Computed values

* NiRh₅ [Cmmm]: DFT-PBEsol formation energy 0.04 eV atom⁻¹
* BaCaF2 [R-3m]: DFT-HSE06 (remark: doubtful: it includes the strain energy of another functional's geometry) formation energy -3.01 eV atom⁻¹
* CuRbC₂ [P4₂/mmc]: SevenNet-0 (machine-learned potential) formation energy 0.20 eV atom⁻¹
* Zr2TaGe6 [C222]: DFT-HSE06 formation energy -0.48 eV atom⁻¹